DFT results

We ran r2SCAN meta-GGA on the C_Si–O_C complex in 4H-silicon carbide (4H polytype, charge state 0, point group Cs) and found that its mean distance from C to 3 C neighbours (for the defect's C) is 1.605 Å, its mean distance from O to 3 Si neighbours (for the defect's O) is 1.840 Å and its net spin moment is 0 μB.